Simulation summary

crystal; space group; functional; remark; conduction-band effective mass [m_e]
Mg₄P₆As₁₂S; I4̄3m; r2SCAN; doubtful: two programs disagree under PBEsol; 0.80
InGeO₃; P3̄1m; WC; -; 0.23
Zn₆Te₅S; Cm; r²SCAN+D3(BJ); -; 0.19
BaCu₂Te₂; I4/mmm; r2SCAN; doubtful; 0.45
SrAsH; P2₁/m; PBEsol+D3; -; 0.35
MgZn₂In₂Se₆; P1; r2SCAN; -; 0.17
Ba₃SrPb₂S₈; C2; PBEsol; -; 0.62
CdB₂O₄; Cccm; LDA; -; 0.51
Si₄Se₅SO₂; C2; r2SCAN; -; 0.59
RbBrCl₂; R3̄m; LDA; -; 0.80
LiAuSi₂; P6̄m2; HSE06; doubtful: the gap is so narrow that the bands may be inverted; 0.35
Ca₂CdZnTe₄; I4̄; r²SCAN+D4; -; 0.27